DFT results

Task: estimate the PBEsol result for hexagonal FeCoP (P-62m).
Answer: volume per atom 11 Å3/atom

In experiments on the (0001) surface of Zn (P63/mmc), the surface energy is 0.4 J/m² (single crystal, (0001) face, 298 K, approximate value, cleavage).
Task: estimate the PBE+D3(BJ) result for the (0001) surface of hcp zinc (14.8 Å film).
Answer: surface energy γ 0.8 J m-2

Task: estimate the MACE-MPA-0 (machine-learned potential) result for orthorhombic ordered AlP0.75As0.25 (Amm2).
Answer: ΔE_f -0.6 eV/atom

Task: estimate the HSE06 result for a sheet of HfPtS4 (P2/m) (2 layers) (remark: doubtful: the cells may differ in a second way, such as a distortion that only some of them made, so their differences needn't come from the stated change).
Answer: CBM depth below vacuum 4.9 eV